DFT results

orthorhombic ZnSiN2 (Pna21), (110) surface by r2SCAN (remark: may be polar) -> surface energy 2.33 J/m²